DFT results

wurtzite AlN, pair made of substitutional B on the Al site and substitutional S on the N site, charge 0, spin 1/2, about Cs symmetry, nucleus: Al with 4 N at 1.86 to 1.90 Å, 4.81 Å from the atom with the most spin, mean of 2 alike | PBEsol on HSE06 geometries (remark: this charge is never the stable one) | quadrupole coupling eQVzz/h of ²⁷Al: 2.15 MHz | net spin on the atom (in its Voronoi cell): 0.006 electrons